With rev-vdW-DF2 with spin-orbit coupling, we obtain for a parallel heterobilayer of HfS2 on GaS with AbbA BcA stacking (stacking sequence read from the bottom up, capital letters denote anions, lattice-matched by strain) (remark: not checked against measurements) a valence band maximum relative to the vacuum above (at 0.20 of the way from Γ to K) of -6.332 eV, a share of the valence band maximum on layer 1 from the bottom of 83 %, a share of the valence band maximum on layer 2 from the bottom of 17 %, a conduction band minimum relative to the vacuum above (at M) of -5.372 eV, a share of the conduction band minimum on layer 1 from the bottom of 1 % and a share of the conduction band minimum on layer 2 from the bottom of 99 %.

With rev-vdW-DF2 with spin-orbit coupling, we obtain for a 3-layer stack of GaS in AbbA BaaB AbbA stacking (registry given bottom first, anions in caps) (remark: not checked against measurements) a valence band maximum relative to the vacuum above (at 0.13 of the way from Γ to K) of -6.007 eV, a share of the valence band maximum on layer 1 from the bottom of 24 %, a share of the valence band maximum on layer 2 from the bottom of 51 %, a share of the valence band maximum on layer 3 from the bottom of 24 %, a conduction band minimum relative to the vacuum above (at Γ) of -4.143 eV and a share of the conduction band minimum on layer 1 from the bottom of 30 %.

Calculations on a 5-layer stack of WSe2 in AbA BcB CaC BcB AbA stacking (sites lettered from the bottom, anions in capitals) with rev-vdW-DF2 (remark: not checked against measurements) yield a valence band maximum relative to the vacuum above of -5.013 eV and a conduction band minimum relative to the vacuum above of -3.959 eV.

Calculations on a 4-layer stack of InSe in AbbA BccB CbbC BccB stacking (registry given bottom first, anions in caps) with r²SCAN+rVV10 (remark: not checked against measurements) yield a valence band maximum relative to the vacuum above (at 0.11 of the way from Γ to K) of -5.741 eV, a share of the valence band maximum on layer 1 from the bottom of 17 %, a share of the valence band maximum on layer 2 from the bottom of 36 %, a share of the valence band maximum on layer 3 from the bottom of 34 %, a share of the valence band maximum on layer 4 from the bottom of 14 % and a conduction band minimum relative to the vacuum above (at Γ) of -4.548 eV.

Calculations on a 4-layer stack of GaSe in AbbA BccB CaaC AbbA stacking (registry given bottom first, anions in caps) with rev-vdW-DF2 (remark: not checked against measurements) yield a valence band maximum relative to the vacuum above of -5.459 eV and a conduction band minimum relative to the vacuum above of -4.439 eV.

Calculations on a stack of α-In2Se3-type Ga2Se3 (fourfold side up), α-In2Se3-type Ga2Se3 (fourfold side up) and α-In2Se3-type Ga2Se3 (fourfold side down) (bottom to top) in AcBbA BaCcB CaAbC stacking (sites lettered from the bottom, anions in capitals) with LDA (remark: not checked against measurements; rough, as the gap is nearly or fully closed) yield a valence band maximum relative to the vacuum above of -5.433 eV and a conduction band minimum relative to the vacuum above of -5.416 eV.

Calculations on single-layer MoS2 stacked on polar single-layer CuInP2S6 ((2×2) on (1×1), polar sheet strained to be commensurate, its out-of-plane polarisation away from the MoS2 stacked on its non-Cu side) with optB86b-vdW (remark: not checked against measurements) yield a valence band maximum relative to the vacuum above of -6.119 eV and a conduction band minimum relative to the vacuum above of -5.243 eV.

With LDA, we obtain for an antiparallel bilayer of boron phosphide on WS2 in AbA Cb stacking (stacking sequence read from the bottom up, capital letters denote anions, lattice-matched by strain) (remark: not checked against measurements) a valence band maximum relative to the vacuum above of -5.300 eV and a conduction band minimum relative to the vacuum above of -4.543 eV.

Calculations on an SnS-type monolayer of GeSe (at -1% biaxial strain, relaxed from a polar start) with PBEsol with spin-orbit coupling (remark: not checked against measurements) yield a valence band maximum relative to the vacuum above (at 0.80 of the way from Γ to X) of -4.131 eV and a conduction band minimum relative to the vacuum above (at 0.81 of the way from Γ to Y) of -3.468 eV.

Calculations on 4-layer MoS2 with AbA BcB AbA BaB stacking (registry given bottom first, anions in caps) with rev-vdW-DF2 with spin-orbit coupling (remark: not checked against measurements) yield a valence band maximum relative to the vacuum above (at Γ) of -5.518 eV, a share of the valence band maximum on layer 1 from the bottom of 13 %, a share of the valence band maximum on layer 2 from the bottom of 49 %, a share of the valence band maximum on layer 3 from the bottom of 33 %, a share of the valence band maximum on layer 4 from the bottom of 6 % and a conduction band minimum relative to the vacuum above (at 0.53 of the way from Γ to K) of -4.562 eV.

With HSE06 on r²SCAN+rVV10 geometries, we obtain for a stack of MoS2, WS2 and WS2 (bottom to top) in AbA CaC BcB stacking (stacking sequence read from the bottom up, capital letters denote anions, lattice-matched by strain) (remark: not checked against measurements) a valence band maximum relative to the vacuum above (at Γ) of -5.588 eV, a share of the valence band maximum on layer 1 from the bottom of 16 %, a share of the valence band maximum on layer 2 from the bottom of 62 %, a share of the valence band maximum on layer 3 from the bottom of 22 %, a conduction band minimum relative to the vacuum above (at K) of -4.106 eV and a share of the conduction band minimum on layer 1 from the bottom of 100 %.

With optB86b-vdW, we obtain for the AbC/AcB structure of antiparallel (AP) bilayer PtS2 (under 1 GPa of vertical compressive stress, atomic planes lettered upward, capitals mark anions) (remark: not checked against measurements) a valence band maximum relative to the vacuum above of -5.852 eV and a conduction band minimum relative to the vacuum above of -4.860 eV.

Calculations on a parallel two-layer stack with SnS2 (AbC) below and PtSe2 (BcA) above (stacking sequence read from the bottom up, capital letters denote anions, lattice-matched by strain) with HSE06 on r²SCAN+rVV10 geometries (remark: not checked against measurements) yield a valence band maximum relative to the vacuum above (at Γ) of -6.058 eV, a share of the valence band maximum on layer 1 from the bottom of 0.00 %, a share of the valence band maximum on layer 2 from the bottom of 100 %, a conduction band minimum relative to the vacuum above (at M) of -4.982 eV, a share of the conduction band minimum on layer 1 from the bottom of 98 % and a share of the conduction band minimum on layer 2 from the bottom of 2 %.

Calculations on a parallel bilayer of BN in Ab Bc stacking (at -1% biaxial strain, sites lettered from the bottom, anions in capitals) with LDA (remark: not checked against measurements) yield a valence band maximum relative to the vacuum above of -5.950 eV and a conduction band minimum relative to the vacuum above of -1.566 eV.

With HSE06 on r²SCAN+rVV10 geometries, we obtain for an SnS-type monolayer of SnSe (at +4% strain along the armchair axis with the other axis held, relaxed from a polar start) (remark: not checked against measurements) a valence band maximum relative to the vacuum above (at 0.80 of the way from Γ to X) of -4.948 eV and a conduction band minimum relative to the vacuum above (at 0.84 of the way from Γ to Y) of -3.176 eV.

With r²SCAN+rVV10, we obtain for an antiparallel bilayer of PtSe2 in AbC AcB stacking (at +4% biaxial strain, sites lettered from the bottom, anions in capitals) (remark: not checked against measurements) a valence band maximum relative to the vacuum above (at 0.21 of the way from Γ to K) of -5.348 eV, a share of the valence band maximum on layer 1 from the bottom of 52 %, a share of the valence band maximum on layer 2 from the bottom of 48 %, a conduction band minimum relative to the vacuum above (at 0.50 of the way from Γ to M) of -4.755 eV, a share of the conduction band minimum on layer 1 from the bottom of 46 % and a share of the conduction band minimum on layer 2 from the bottom of 54 %.

With GGA-PBEsol, we obtain for an NbOI2-type monolayer of NbOBr2 (at -4% biaxial strain, relaxed from a polar start) (remark: not checked against measurements; it has no polar well) a valence band maximum relative to the vacuum above of -5.630 eV and a conduction band minimum relative to the vacuum above of -4.943 eV.

Calculations on a bilayer of α-In2Se3 (fourfold side up) on α-In2Se3 (fourfold side down) in AbBcA CaBbC stacking (registry given bottom first, anions in caps) with rev-vdW-DF2 (remark: not checked against measurements) yield a valence band maximum relative to the vacuum above of -5.264 eV and a conduction band minimum relative to the vacuum above of -4.767 eV.

With r²SCAN+rVV10, we obtain for monolayer BN on a polar monolayer of CuBiP2Se6 (√7×√7 on 1×1 cells, rotated by 19°, the polar layer strained to fit, the polar layer's dipole towards BN, which lies on its side with the Cu) (remark: not checked against measurements) a valence band maximum relative to the vacuum above (at 0.50 of the way from Γ to M in the supercell's folded zone) of -5.599 eV, a share of the valence band maximum on layer 1 from the bottom of 100 %, a share of the valence band maximum on layer 2 from the bottom of 0.00 %, a conduction band minimum relative to the vacuum above (at Γ in the supercell's folded zone) of -3.952 eV, a share of the conduction band minimum on layer 1 from the bottom of 99 % and a share of the conduction band minimum on layer 2 from the bottom of 1 %.

With rev-vdW-DF2 with spin-orbit coupling, we obtain for 8-layer WS2 with AbA BcB CaC AbA BcB CaC AbA BcB stacking (registry given bottom first, anions in caps) (remark: not checked against measurements) a valence band maximum relative to the vacuum above (at Γ) of -5.447 eV, a share of the valence band maximum on layer 1 from the bottom of 0.00 %, a share of the valence band maximum on layer 2 from the bottom of 0.00 %, a share of the valence band maximum on layer 3 from the bottom of 0.00 %, a share of the valence band maximum on layer 4 from the bottom of 2 % and a share of the valence band maximum on layer 5 from the bottom of 9 %.

Calculations on a single ZrSe2 sheet on a polar monolayer Ga2Se3 substrate of the α-In2Se3 structure type (commensurate 1×1/1×1 heterobilayer, strain applied to the polar layer, whose dipole points at ZrSe2 on its 4-fold coordinated face) with r²SCAN+rVV10 (remark: not checked against measurements; rough, as the gap is nearly or fully closed) yield a valence band maximum relative to the vacuum above (at 0.29 of the way from Γ to M) of -5.215 eV, a share of the valence band maximum on layer 1 from the bottom of 100 %, a share of the valence band maximum on layer 2 from the bottom of 0.00 %, a conduction band minimum relative to the vacuum above (at M) of -5.183 eV, a share of the conduction band minimum on layer 1 from the bottom of 1 % and a share of the conduction band minimum on layer 2 from the bottom of 99 %.

Calculations on 2L In2S3 (α-In2Se3 type, fourfold sides outward, AbBcA BaCcB) (registry given bottom first, anions in caps) with rev-vdW-DF2 with spin-orbit coupling (remark: not checked against measurements; a layer's own planes slip at some shifts, so it may keep its form only by symmetry) yield a valence band maximum relative to the vacuum above (at 0.41 of the way from Γ to K) of -5.632 eV, a share of the valence band maximum on layer 1 from the bottom of 51 %, a share of the valence band maximum on layer 2 from the bottom of 49 %, a conduction band minimum relative to the vacuum above (at Γ) of -4.745 eV, a share of the conduction band minimum on layer 1 from the bottom of 50 % and a share of the conduction band minimum on layer 2 from the bottom of 50 %.

With HSE06 on r²SCAN+rVV10 geometries, we obtain for a WSe2/MoSe2/WSe2 trilayer with AbA BcB AbA stacking (bottom to top) (stacking sequence read from the bottom up, capital letters denote anions, lattice-matched by strain) (remark: not checked against measurements) a valence band maximum relative to the vacuum above (at Γ) of -5.364 eV, a share of the valence band maximum on layer 1 from the bottom of 24 %, a share of the valence band maximum on layer 2 from the bottom of 53 %, a share of the valence band maximum on layer 3 from the bottom of 24 %, a conduction band minimum relative to the vacuum above (at K) of -3.752 eV and a share of the conduction band minimum on layer 1 from the bottom of 0.00 %.

Calculations on a 0°-aligned ZrS2-on-GaSe heterobilayer in the AbbA CaB registry (stacking sequence read from the bottom up, capital letters denote anions, lattice-matched by strain) with optB86b-vdW (remark: not checked against measurements) yield a valence band maximum relative to the vacuum above of -5.960 eV and a conduction band minimum relative to the vacuum above of -5.387 eV.

With LDA, we obtain for a bilayer of WSSe (S-W-Se from the bottom) on MoSSe (Se-Mo-S from the bottom) in AbA CaC stacking (stacking sequence read from the bottom up, capital letters denote anions, lattice-matched by strain) (remark: not checked against measurements) a valence band maximum relative to the vacuum above of -4.636 eV and a conduction band minimum relative to the vacuum above of -3.764 eV.

Calculations on monolayer SnS in the SnS-type structure (zigzag lattice constant changed by -2%, armchair unchanged, internal coordinates relaxed from a polar input structure) with r²SCAN+rVV10 (remark: not checked against measurements) yield a valence band maximum relative to the vacuum above (at Γ) of -4.890 eV and a conduction band minimum relative to the vacuum above (at 0.81 of the way from Γ to Y) of -3.138 eV.

Calculations on an antiparallel bilayer of SnSe2 on GaSe in AbbA BaC stacking (sites lettered from the bottom, anions in capitals, strained to a common lattice) with HSE06 on r²SCAN+rVV10 geometries (remark: not checked against measurements) yield a valence band maximum relative to the vacuum above (at 0.21 of the way from Γ to K) of -6.199 eV, a share of the valence band maximum on layer 1 from the bottom of 86 %, a share of the valence band maximum on layer 2 from the bottom of 14 %, a conduction band minimum relative to the vacuum above (at M) of -5.047 eV, a share of the conduction band minimum on layer 1 from the bottom of 2 % and a share of the conduction band minimum on layer 2 from the bottom of 98 %.

With LDA, we obtain for an antiparallel bilayer of Bi2Se3 on InSe in AbbA CbAcB stacking (stacking sequence read from the bottom up, capital letters denote anions, lattice-matched by strain) (remark: not checked against measurements) a valence band maximum relative to the vacuum above of -5.673 eV and a conduction band minimum relative to the vacuum above of -5.091 eV.

Calculations on a 5-layer stack of H-MoTe2 in AbA BcB AbA BcB AbA stacking (registry given bottom first, anions in caps) with r²SCAN+rVV10 (remark: not checked against measurements) yield a valence band maximum relative to the vacuum above (at Γ) of -4.960 eV, a share of the valence band maximum on layer 1 from the bottom of 6 %, a share of the valence band maximum on layer 2 from the bottom of 27 %, a share of the valence band maximum on layer 3 from the bottom of 35 %, a share of the valence band maximum on layer 4 from the bottom of 27 % and a share of the valence band maximum on layer 5 from the bottom of 6 %.

With rev-vdW-DF2 with spin-orbit coupling, we obtain for a bilayer of PtSSe (S-Pt-Se from the bottom) on H-MoTe2 in AbA CaB stacking (stacking sequence read from the bottom up, capital letters denote anions, lattice-matched by strain) (remark: not checked against measurements) a valence band maximum relative to the vacuum above (at K) of -4.677 eV, a share of the valence band maximum on layer 1 from the bottom of 94 %, a share of the valence band maximum on layer 2 from the bottom of 6 %, a conduction band minimum relative to the vacuum above (at 0.73 of the way from Γ to K) of -4.398 eV, a share of the conduction band minimum on layer 1 from the bottom of 5 % and a share of the conduction band minimum on layer 2 from the bottom of 95 %.

Calculations on the AbC/AcB structure of antiparallel (AP) bilayer ZrSe2 (under 8 GPa of vertical compressive stress, atomic planes lettered upward, capitals mark anions) with rev-vdW-DF2 (remark: not checked against measurements) yield a valence band maximum relative to the vacuum above of -5.688 eV and a conduction band minimum relative to the vacuum above of -5.286 eV.

Calculations on a parallel bilayer of MoSe2 in AbA BcB stacking (at +2% biaxial strain, sites lettered from the bottom, anions in capitals) with LDA (remark: not checked against measurements) yield a valence band maximum relative to the vacuum above of -5.199 eV and a conduction band minimum relative to the vacuum above of -4.305 eV.